DFT results

| Crystal | Space group | System | Method | Remark | Result | observed |
|---|---|---|---|---|---|---|
| rhombohedral In₅Ga₂As₇ | R3m | - | hybrid DFT (HSE06) | - | calculated widest gap in the density of states around EF 0.395 eV; calculated HOMO-LUMO energy gap ΔEHL 0.395 eV | - |
| monoclinic InAlS₃ | C2/m | two-dimensional (2D) nanosheet, 2-layer | HSE06+D3 | - | ionization energy 7.60 eV | - |
| tetragonal KAg₂VO₄ | I4̄2m | (1 0 0) surface, d_slab = 5.8 Å | DFT-PBEsol | - | ionization energy 5.20 eV | - |
| tetragonal Sr₂Pt₄Zn₃Ga | P4̄m2 | - | r²SCAN-L | - | density of states N(E) averaged over approximately EF ± 0.4 eV 0.340 states/eV per atom | - |
| rhombohedral In₃Te₄ | R3̄m | germanium on the indium site (Ge_In) (site 1 of 2), 1-in-12 replacement | SG4 | - | density of states N(E) averaged over approximately EF ± 0.4 eV 0.253 states/eV per atom | - |
| tetragonal Au₄Cu | I4/mmm | indium on the gold site (In_Au) (next to 8 Au and 4 Cu), 1-in-20 replacement | DFT (LDA) | doubtful: the k-mesh, or the interpolation on it, may be too coarse | density of states N(E) averaged over approximately EF ± 0.4 eV 0.264 states/eV per atom | - |
| alpha-cristobalite silica | P4₁2₁2 | (1 0 1) surface, d_slab = 4.1 Å | r²SCAN+D4 | - | ionization energy 8.71 eV | SiO2 (amorphous): ionisation energy 9.4 eV |
| Ga5N4As | R3m | C substituting for N (site 2 of 4), 1 in 16 | DFT (r2SCAN) | doubtful | substitutional energy 1.17 eV | - |
| monoclinic SrSnS₂ | Cm | (0 1 0) surface, d_slab = 8.8 Å | TASK | - | ionization energy 3.47 eV | - |
| tetragonal Rb₃PdF₅ | P4/mbm | oxygen on the fluorine site (O_F) (next to 4 Rb), 1-in-20 replacement | r²SCAN+D3(BJ)-ATM | - | substitutional energy 4.62 eV | - |
| tetragonal Fr₂MnCl₄ | I4/mmm | neutral chlorine-site vacancy (V_Cl) (next to 1 Mn), supercell size: 28 atoms | DFT (r2SCAN) | - | calculated widest gap in the density of states around EF 2.664 eV; calculated HOMO-LUMO energy gap ΔEHL 0.366 eV | - |
| SmTlSe2 | R-3m | (11-20) surface, 4.2 Å film | hybrid DFT (HSE06) | doubtful | calculated energy gap 1.22 eV | - |